Simulation summary

CaPt4Au8 [C2/m], Au_Pt⁰ defect, relative to the pure elements, supercell of 26 atoms
functional: r2SCAN+SOC
remark: doubtful: it includes the strain energy of another functional's geometry
defect formation energy: 0.06 eV